{"compound": "Cr3C", "space_group": "Pnma", "method": "DFT-r2SCAN", "magnetic moment per atom [μB/atom]": 0.0}
{"compound": "Sr₇Cu₈MgO₁₆", "space_group": "I4̄m2", "method": "r2SCAN+U", "magnetic moment per atom [μB/atom]": 0.0}
{"compound": "double perovskite La₂MnTiO₆", "method": "r2SCAN+U", "magnetic moment per atom [μB/atom]": 0.0}
{"compound": "Cs₂Zn₃S₄", "space_group": "Ibam", "method": "DFT-HSE06", "magnetic moment per atom [μB/atom]": 0.0}
{"compound": "Ca₂Mg₂P₃", "space_group": "C2/m", "method": "r2SCAN+rVV10", "magnetic moment per atom [μB/atom]": 0.0}
{"compound": "YNi4Ge2", "space_group": "P42/mnm", "method": "DFT-r2SCAN", "magnetic moment per atom [μB/atom]": 0.0}
{"compound": "RaV₂O₆", "space_group": "Pnma", "method": "DFT-r2SCAN", "magnetic moment per atom [μB/atom]": 0.0}
{"compound": "U3Fe2Si7", "space_group": "Cmmm", "method": "DFT-r2SCAN", "magnetic moment per atom [μB/atom]": 0.0}
{"compound": "TaNb₂AlB₈", "space_group": "P6/mmm", "method": "DFT-r2SCAN", "magnetic moment per atom [μB/atom]": 0.0}
{"compound": "Ba2CaTi3O9", "space_group": "P4/mmm", "method": "r2SCAN+rVV10", "magnetic moment per atom [μB/atom]": 0.0}
{"compound": "Na₂NiH₄", "space_group": "I4/mmm", "method": "DFT-PBEsol", "magnetic moment per atom [μB/atom]": 0.0}
{"compound": "K3Zn2O4", "space_group": "C2/c", "method": "DFT-r2SCAN", "magnetic moment per atom [μB/atom]": 0.1}